Computed values

| Crystal | Space group | System | Theory | Result |
|---|---|---|---|---|
| FeRhPt4 | Amm2 | - | DFT-r2SCAN | DOS within ~0.2 eV of EF 0.807 states/eV per atom; spin polarisation in the vicinity of the Fermi level -23.40 %; maximum local spin moment 3.453 Bohr magnetons |
| NbRu4Al3 | Cmmm | +0.8% biaxial strain in the (100) plane | DFT-HSE06 | DOS within ~0.2 eV of EF 0.251 states/eV per atom; strain energy per atom 2.751 meV per atom; average in-plane normal stress (+ tensile, − compressive) 3.899 GPa |